Calculated properties

- low-density non-crystalline InGaZnO4 (mass density 5.53 g/cm³), In atom (neighbours O at 2.09, 2.12, 2.12, 2.21 and 2.51 Å; nearest metal Ga at 3.13 Å; 2.74 Å from the defect) at interstitial H (charge +1; as a hydroxyl; nearest metals Zn at 2.5 Å, In at 2.6 Å, In at 2.6 Å, In at 2.7 Å and Ga at 2.9 Å): r²SCAN ΔSCF (remark: not checked against measurements; a learned potential made the glass; without the cell's charged background, about 0.2 eV higher per unit of positive charge) In 3d XPS binding energy shift vs. the mean over In atoms in the defect-free film 0.70 eV
- bare m-HfO2(001) surface, C atom (bonded to 3 H and C) of intact adsorbed acetic acid, surface concentration Γ = 0.95 nm⁻²: HSE06 ΔSCF on r²SCAN+rVV10 geometries (remark: its lab check passed, but had no case like this; the surface is metastable, as it has a lower form; at best metastable, as a reacted form is lower; a bond of the surface opens) C 1s BE (vs. E_vac of the adsorbate-free surface, one-point calibration to experiment) 290.48 eV